DFT results

| Crystal | Symmetry | Case | Method | Result | experimental value |
|---|---|---|---|---|---|
| w-BN | P63mc | -1.5% uniaxial strain along [0001] | LDA | min. optical phonon freq. at Γ (imag. as negative) 476.8 1/cm; relative permittivity εr (electronic contribution, averaged over directions) 4.560 | unstrained BN (zincblende, F-43m): electronic permittivity = 4.5 |
| SnSi2 | I-4m2 | -0.8% biaxial strain in the (110) plane | PET-MAD-S 1.6 (machine-learned potential) | min. optical phonon freq. at Γ (imag. as negative) 71.11 1/cm | - |